First-principles data

PBE gives a monoclinic Zn3SSeTe(010) slab (Cm, no. 8) (8.2 Å thick) an E_surf of 0.3 J/m².